HSE03 predicts that rhombohedral B5NP2As2 (R3m) has a calculated band gap of 0.6 eV.